compound; symmetry; system; theory; remark; result; expt.
Cu3Au-type Zn3Mn; -; ISPIN = 1; DFT (PBE); -; "lattice parameter a 3.738 Å; mass per unit volume 7.981 g cm⁻³; average nearest-neighbour interatomic distance 2.643 Å"; Zn3Mn (L1_2, Pm-3m): a = 3.85 Å (alpha, stable below 320 C)
PdAg2; Immm; at 9 GPa; DFT (PBE); -; volume 16 Å³/atom; -
monoclinic GeHfO4; P21/m, monoclinic; -; DFT (PBEsol); -; me* 0.65 m_e; -
CuInSi; I4mm; -; rev-vdW-DF2; -; "mass per unit volume 6.574 g cm⁻³; average nearest-neighbour interatomic distance 2.664 Å; lattice parameter a 2.983 Å; lattice constant c 11.72 Å; average distance from the Si site to its 13 nearest neighbors 2.945 Å"; -
CdSn3O4 (cadmium tin oxide); -; 2D sheet, constrained to the MgSn3O4 lattice; DFT (r2SCAN); -; "average nearest-neighbour interatomic distance 2.178 Å; thickness d from the bottommost to the topmost atom 2.386 Å; average distance from the Cd site to its 4 nearest neighbors 2.183 Å"; -
Cr3CoS4Br4; -; sheet, +2.4% uniaxial strain along a shortest lattice vector, other dimensions held; DFT (PBEsol); -; "average nearest-neighbour interatomic distance 2.346 Å; thickness d from the bottommost to the topmost atom 5.525 Å; d_min(Br–first shell) 2.402 Å; longest center-to-vertex distance in the Br coordination polyhedron 2.488 Å"; -
monoclinic Mo4SSe6Te; Pm, monoclinic; +4.5% strain along [010], no Poisson relaxation; SevenNet-l3i5+D3(BJ) (machine-learned potential); -; "strain energy per atom 15.87 meV atom⁻¹; stress along the uniaxial loading direction (positive for tension) 5.387 GPa"; -
CsVO2; P4/mmm; -; MACE-MPA-0 (machine-learned potential); "not the ground state; without LO-TO splitting"; highest-frequency Γ mode without LO–TO splitting 391 cm⁻¹; -